DFT results

When SnSrNa2S4 in R3c is calculated with DFT-r2SCAN, the mean Bader basin volume (Na) is 9.6 Å³, the mean Bader basin volume (Sr) is 19.7 Å³, the mean Bader basin volume (Sn) is 17.5 Å³ and the mean Bader basin volume (S) is 35.0 Å³.